Calculated properties

- amorphous SiO2 with 4.1 OH per nm², band of the symmetric Si-C stretch of CH3 bonded to Si (one mode per cell) at the reacting site before the step O-H* + O-SiMe2(NMe2)* → (O)2SiMe2* + HNMe2 (earlier: SiMe2(NMe2)2 binds at O-H and loses NMe2 as HNMe2), 1.5 nm² cell: r²SCAN+rVV10 (remark: one small patch, and a learned potential made the glass) avg. bond length (stretching bonds) 1.852 Å, k_∥ (Cartesian, interatomic, along the bond) 15.7 eV/Å²